{"compound": "a-Si3N4 (4.3 F nm⁻², 4.3 NH nm⁻²)", "system": "etch step (*N)SiF3 + HF(g) + HF(g) → *NH + HF(g) + SiF4(g) (HF breaking the last Si-N back bond, with a second HF as the proton's relay; once the site has reacted with 2 HF), at the Si atom initially coordinated to three F at 1.57, 1.57 and 1.58 Å and one N at 1.68 Å, breaking the 1.68 Å bond, 1.16 nm² supercell", "method": "r2SCAN+rVV10", "remark": "its edge-sharing tetrahedra may be unusually reactive; one patch of a glass that a learned potential made; one site of one small amorphous model; the reference surface relaxed to a lower form; the surface is metastable, as it has a lower form", "length of the new N-H bond in the product [Å]": 1.01}
{"compound": "silanol-terminated alpha-cristobalite SiO2 (101) surface, 4.9 OH nm⁻², all single silanols", "system": "etch step (*NH)3SiF + H(g) → (*NH)2SiF• + *NH2 (H• breaking the Si-N back bond, from the N side; NH in place of three of the site's O neighbours), periodic surface cell, 1.63 nm² in area", "method": "r2SCAN+rVV10", "length of the new N-H bond in the product [Å]": 1.01}
{"compound": "bare AlN(10-10)", "system": "etch step *NH + HBr(g) → Br (on 1 Al) + *NH-H (HBr splitting its H-Br bond; once the site has reacted with 1 HBr), 0.93 nm² cell", "method": "r2SCAN+rVV10", "length of the new N-H bond in the product [Å]": 1.03}
{"compound": "amorphous WO3 surface bearing 4.1 OH groups per square nanometer, a model of the native oxide on W metal", "system": "reaction Hf(NMe2)4 → HfC8H24N4(H2)* (in which the surface's O-H bond parts, with what it took from the surface in brackets; Hf(NMe2)4 = tetrakis(dimethylamido)hafnium), 1.46 nm² of surface per supercell", "method": "r2SCAN+rVV10", "remark": "one patch of a glass that a learned potential made", "length of the new N-H bond in the product (shorter of two) [Å]": 1.02, "length of the new N-H bond in the product (longer of two) [Å]": 1.03}
{"compound": "amorphous MoO3 with 4.1 OH/nm² (model of the native oxide on Mo)", "system": "reaction Ru(EtCp)(NC4H4) → RuC11H13N(H)* (in which the surface's O-H bond parts, with what it took from the surface in brackets; Ru(EtCp)(NC4H4) = (ethylcyclopentadienyl)(pyrrolyl)ruthenium), 1.46 nm² of surface per supercell", "method": "r2SCAN+rVV10", "remark": "one patch of a glass that a learned potential made", "length of the new N-H bond in the product [Å]": 1.04}
{"compound": "amorphous TiO2 with 4.1 OH per nm²", "system": "reaction SiMe3(NMe2) → SiC5H15N(H)* (in which the surface's O-H bond parts, with what it took from the surface in brackets; SiMe3(NMe2) = (dimethylamino)trimethylsilane), 1.46 nm² cell", "method": "r2SCAN+rVV10", "remark": "one patch of a glass that a learned potential made", "length of the new N-H bond in the product [Å]": 1.04}